formula & space group & method & net magnetic moment [μB/atom] \\
\hline
BaGeTeO$_6$ & P312 & r2SCAN & 0.00 \\
Nb$_3$NiBiPb$_3$O$_{13}$ & P1 & r2SCAN & 0.00 \\
AlSiCN & P3m1 & r2SCAN+U & 0.00 \\
calcium indium oxide (Ca$_3$In$_2$O$_4$) & P-3m1 & r2SCAN & 0.00 \\